Simulation summary

hexagonal Hg3Ni2Zr [P6/mmm] was studied in r²SCAN+rVV10, where its density of states within about 0.2 eV of the Fermi level equals 0.669 states/eV per atom.

tetragonal BaNi2P2 [I4/mmm] (biaxial ε_∥ = +1.2%, (001) plane) was studied in HSE12, where its density of states within about 0.2 eV of the Fermi level equals 0.417 states/eV per atom, its energy relative to the unstrained cell equals 2.933 meV/atom and its mean in-plane stress, positive in tension equals 2.198 GPa.

orthorhombic Cr2NbSi [Ama2] (with the lattice vectors of Ta2NbSi) was studied in HSE06, where its density of states within about 0.2 eV of the Fermi level equals 0.438 states/eV per atom, its spin polarisation near the Fermi level equals 13.21 % and its largest spin moment on one atom equals 3.594 μB.

A15 Mo3Sn [Pm-3n] was studied in WC, where its density of states within about 0.2 eV of the Fermi level equals 0.607 states/eV per atom.

monoclinic ordered Sn0.375Si0.125Ge0.5 [Cm] (uniaxial [001] strain of +3%, laterally clamped) was studied in HSE06, where its density of states within about 0.2 eV of the Fermi level equals 0.034 states/eV per atom, its energy relative to the unstrained cell equals 7.727 meV/atom and its uniaxial stress, positive in tension equals 3.026 GPa.

tetragonal Ge2HgNiY [I-4m2] was studied in SCAN, where its density of states within about 0.2 eV of the Fermi level equals 0.247 states/eV per atom.

Within HSE06, cubic BN3Zr4 [Pm-3m] is found to have a density of states within about 0.2 eV of the Fermi level of 0.271 states/eV per atom.

Within rev-vdW-DF2, tetragonal Ba2CuZn [P4/mmm] is found to have a density of states within about 0.2 eV of the Fermi level of 1.095 states/eV per atom.

HfTiCN [Pmma] was studied in r2SCAN, where its density of states within about 0.2 eV of the Fermi level equals 0.418 states/eV per atom.

trigonal Ir2MgSn2 [P-3m1] was studied in HSE06, where its density of states within about 0.2 eV of the Fermi level equals 0.312 states/eV per atom, its shear modulus (Hill average) equals 59.62 GPa, its Young's modulus (Hill average) equals 157.2 GPa, its elastic constant C11 equals 204.2 GPa, its elastic constant C12 equals 97.38 GPa and its elastic constant C13 equals 101.6 GPa.

Within TM, trigonal CSi3 [P-3m1] is found to have a density of states within about 0.2 eV of the Fermi level of 0.227 states/eV per atom.

hexagonal PtRh [P-6m2] was studied in optB88-vdW, where its density of states within about 0.2 eV of the Fermi level equals 2.214 states/eV per atom and its mean Fermi velocity equals 2.829 10⁵ m/s.

BaPd2Al3 [P6/mmm] was studied in PBEsol, where its density of states within about 0.2 eV of the Fermi level equals 0.693 states/eV per atom, its Drude plasma energy (mean over directions) equals 5.633 eV, its Drude plasma energy (along c) equals 6.789 eV, its resistivity times mean free path, ρλ (mean over directions) equals 10.07 10⁻¹⁶ Ω m², its resistivity times mean free path, ρλ (in the basal plane) equals 11.65 10⁻¹⁶ Ω m² and its resistivity times mean free path, ρλ (along c) equals 7.929 10⁻¹⁶ Ω m².

Within r²SCAN+SOC, tetragonal CuMoRu2 [P4/mmm] is found to have a density of states within about 0.2 eV of the Fermi level of 0.593 states/eV per atom and a mean Fermi velocity of 3.649 10⁵ m/s.

trigonal NbW5 [P-3m1] was studied in SG4, where its density of states within about 0.2 eV of the Fermi level equals 0.371 states/eV per atom.

hexagonal BaPtS [P63/mmc] was studied in LDA, where its density of states within about 0.2 eV of the Fermi level equals 0.150 states/eV per atom.

Within N12, orthorhombic Ba2Cu3S5 [Cmmm] is found to have a density of states within about 0.2 eV of the Fermi level of 0.330 states/eV per atom.

Within SCAN, orthorhombic ordered PtCd0.5Zn0.5 [Pmmm] (with the lattice vectors of Pt2AgZn) is found to have a density of states within about 0.2 eV of the Fermi level of 0.248 states/eV per atom and a mean Fermi velocity of 10.39 10⁵ m/s.

tetragonal MnRh4Ta3 [I4/mmm] was studied in PBEsol, where its density of states within about 0.2 eV of the Fermi level equals 0.800 states/eV per atom, its spin polarisation near the Fermi level equals -11.99 %, its shear modulus (Hill average) equals 101.2 GPa, its Young's modulus (Hill average) equals 266.3 GPa, its elastic constant C11 equals 377.4 GPa and its elastic constant C12 equals 111.6 GPa.

Within r2SCAN, WB2 [R-3m] is found to have a density of states within about 0.2 eV of the Fermi level of 0.285 states/eV per atom.

Within rev-vdW-DF2, orthorhombic Ca2InPd2 [Immm] is found to have a density of states within about 0.2 eV of the Fermi level of 0.567 states/eV per atom.

Within r²SCAN-L, hexagonal Pd5Pt [P-6m2] is found to have a density of states within about 0.2 eV of the Fermi level of 2.349 states/eV per atom.

Within LDA, orthorhombic CNNbW [Pmma] (with the lattice vectors of TaNbCN) is found to have a density of states within about 0.2 eV of the Fermi level of 0.298 states/eV per atom.

Within HSE06, hexagonal GeInN2Zr4 [P-6m2] is found to have a density of states within about 0.2 eV of the Fermi level of 0.334 states/eV per atom.